First-principles data

ordered Rb<sub>0.5</sub>Li<sub>0.5</sub>NdSe<sub>2</sub> [Cmcm]; r²SCAN+rVV10 shifted to the HSE06 gap; refractive index in the long-wavelength limit: 2.38; electronic dielectric constant: 5.67; 589 nm refractive index: 2.58; optical anisotropy Δn in the long-wavelength limit: 0.062; 589 nm birefringence: 0.102; direct absorption onset at α = 1 μm⁻¹: 2.62 eV